Calculated properties

Calculations on the band of the bend of OH bonded to Mo and Si (one mode per cell) at the reacting site before the step O-H* + O-MoCl4* → (O)2MoCl3* + HCl (earlier: MoCl5 binds at O-H and loses Cl as HCl) on a-SiO$_{2}$ with 4.1 surface OH sites per nm² (simulation cell of 1.5 nm²) with rev-vdW-DF2 (remark: such values missed their lab check in r2SCAN+rVV10; one small patch, and a learned potential made the glass) yield a harmonic frequency ω of 1220 cm^-1. With PBEsol at r²SCAN's lattice, we obtain for a defect pair of substitutional carbon and substitutional antimony (C$_{Si}$–Sb$_{Si}$) in diamond cubic elemental silicon [Fd$\bar{3}$m] (charge -1, Cs but nearly C3v symmetry, local vibrational mode: the highest of 2) a harmonic mode frequency ω (64-site supercell, Brillouin zone sampled at one point) of 757 cm^-1.